Calculated properties

Mg<sub>2</sub>SnS<sub>4</sub> (No. 121), +2.4% biaxial strain in the (100) plane by GLLB-SC => theoretical VBM–CBM gap 4.58 eV [measured: unstrained Mg2SnS4 (orthorhombic, Pnma): band gap = 2.05 eV (approximate)]